[Bi(SO4)2(H2O)6]⁻ dissolved in water, distorted dodecahedral, singlet, ligand bound by 2 sulfuryl O; ligand, in any protonation state: sulfate / ωB97M-V/SMD//B3LYP-D4 with no outer waters / intrinsic atomic orbital charge on Bi: 1.78 e / mean intrinsic atomic orbital charge per SO4 ligand: -1.60 e / mean intrinsic atomic orbital charge per water ligand: 0.07 e / intrinsic atomic orbital charge on the most positive H: 0.427 e